Simulation summary

Zn2Pt3Sc (P-3m1, No. 164) | DFT-r2SCAN | interband imaginary permittivity ε″ at 3 eV: 8.8 | interband imaginary permittivity ε″ at 5 eV: 9.2